DFT results

RbNiAsO4 in R-3, no. 148 was studied in Meep, on r2SCAN+U with the gap of HSE06, where its extinction ratio of the wire grid at 248 nm equals 0.2 dB and its transmission of the wire grid at 248 nm equals 99 %.

BaFeF4 in Cmc21 was studied in r2SCAN+U, where its formation energy per atom equals -3.38 eV/atom.

ordered MgTe0.5Se0.5 in R3m, no. 160 (temperature: 300) was studied in Boltzmann equation in PBEsol, where its average lattice thermal conductivity at 300 K from the Boltzmann transport equation (PBEsol) equals 8.60 W m⁻¹ K⁻¹, its phonon thermal conductivity κph in the direction where it is lowest, from the Boltzmann equation with the PBEsol functional at 300 K equals 7.32 W m⁻¹ K⁻¹, its lattice thermal conductivity anisotropy κ_max/κ_min at 300 K (PBEsol, BTE) equals 1.26, its PBEsol-BTE average phonon linewidth normalized by frequency at 300 K equals 1.12 % and its coherence fraction κC/κL at 300 K (PBEsol, BTE) equals 0.71 %.

Na2ZnIn3 in R-3m, no. 166 was studied in r2SCAN, where its ratio of the two largest principal plasma energies (smaller/larger) equals 1, its flat-surface absorptance averaged over the solar spectrum equals 19 %, its visible light transmittance of a film 200 nm thick equals 0.00 %, its −ε1/ε2 at 555 nm equals 2.08, its reflectivity R(λ = 555 nm) equals 82 % and its polarised reflectance contrast ΔR at 555 nm equals 8 points.